Simulation summary

compound & space group & case & theory & remark & vacancy trapping energy of interstitial argon neglecting zero-point energy (positive when trapping is favorable) [eV] & energy released when the vacancy captures an interstitial Ar atom (positive if exothermic, with r²SCAN zero-point correction) [eV] \\
\hline
IrO$_2$ & No. 136 & argon trapped by the iridium vacancy, Ar coordinated by 6 O & RPBE on rescaled r2SCAN geometries & not checked against measurements & 4.17 & 4.18 \\